{"compound": "TcSr2O4", "system": "thin film exposing the (001) face, about 13 Å thick, with Pb for the outermost Sr", "method": "LDA", "DOS within ~0.2 eV of EF [states/eV per atom]": 0.358}
{"compound": "CoZrHfAs", "system": "thin film exposing the (100) face, about 10 Å thick (on the ordered crystal's own axes), with P for the outermost As", "method": "PBEsol", "DOS within ~0.2 eV of EF [states/eV per atom]": 0.689, "spin polarisation of the electronic states near the Fermi level [%]": 10.62, "largest on-site spin moment [μ_B]": 0.085}
{"compound": "BiSc6O12", "space_group": "R-3, #148", "system": "(10-11) surface plane, 11.9 Å film", "method": "HSEsol", "DOS within ~0.2 eV of EF [states/eV per atom]": 0.247}
{"compound": "InMoHf2", "space_group": "P4/mmm, #123", "system": "(110) surface plane, 9.7 Å film", "method": "PBEsol", "DOS within ~0.2 eV of EF [states/eV per atom]": 0.979}
{"compound": "Pt5Rh", "system": "thin film exposing the (100) face, about 10 Å thick, with Ni for the outermost Pt", "method": "r2SCAN", "DOS within ~0.2 eV of EF [states/eV per atom]": 1.028, "spin polarisation of the electronic states near the Fermi level [%]": -36.90, "largest on-site spin moment [μ_B]": 1.221}
{"compound": "CoNiCu3", "space_group": "I4mm", "system": "(110) surface, 5.3 Å film", "method": "PBEsol", "DOS within ~0.2 eV of EF [states/eV per atom]": 0.905, "spin polarisation of the electronic states near the Fermi level [%]": -61.69, "largest on-site spin moment [μ_B]": 1.879}
{"compound": "Al2HfSc4", "space_group": "R-3m, #166", "system": "(10-11) surface plane, 12.3 Å film", "method": "r2SCAN", "DOS within ~0.2 eV of EF [states/eV per atom]": 1.034}
{"compound": "AuMg2Ba", "system": "thin film exposing the (001) face, about 13 Å thick (on the ordered crystal's own axes), with Li for the outermost Mg", "method": "rev-vdW-DF2", "DOS within ~0.2 eV of EF [states/eV per atom]": 0.659}